SevenNet-0 (machine-learned potential) run on Ag4Ba2SrCaBi4 (C2/m) finished: shear modulus (VRH average) = 13.21 GPa, polycrystalline Young's modulus (Hill) = 34.96 GPa, Hill-averaged Poisson ratio = 0.324, longitudinal wave speed c_L in a polycrystal = 2.632 km/s, polycrystalline shear wave velocity = 1.344 km/s, Debye temperature Θ_D from the average sound velocity = 141.8 K